DFT results

1. BiSF in P63mc: r2SCAN+D3(BJ) energy of formation -1.39 eV/atom
2. C8H8O2Te2 in P-1, -1% biaxial strain in the (001) plane: r2SCAN+D3(BJ) volume 11.3 Å³/atom
3. CoMn4Ta5 in P4/mmm, No. 123: GGA-PBEsol bulk modulus 251 GPa
4. Ga2ZnTi in P4/mmm, No. 123: GGA-PBEsol volume 14.6 Å³/atom